Calculated properties

| compound | space group | theory | 4d orbital population per Ag atom (occupied states) | occupied Ag 4d band center relative to the valence band maximum [eV] | 3d orbital population per Ni atom (occupied states) | occupied Ni 3d band center relative to the valence band maximum [eV] | 3p orbital population per Cl atom (occupied states) | occupied Cl 3p band center relative to the valence band maximum [eV] |
|---|---|---|---|---|---|---|---|---|
| Ag5NiCl12 | C2/m | r2SCAN+U+rVV10 | 9.5 | -3.25 | 8.3 | -3.54 | 5.4 | -2.57 |